{"compound": "Nb5TaN6", "space_group": "C2/m, monoclinic", "system": "-1% biaxial strain in the (001) plane", "method": "DFT (PBEsol)", "remark": "doubtful", "E_strain [meV/atom]": 4.899}
{"compound": "Sc2InGaO6", "space_group": "P-3m1", "system": "-0.75% uniaxial strain along [0001]", "method": "SevenNet-l3i5 (machine-learned potential)", "E_strain [meV/atom]": 0.475, "applied uniaxial stress (σ > 0 for tension) [GPa]": -1.602}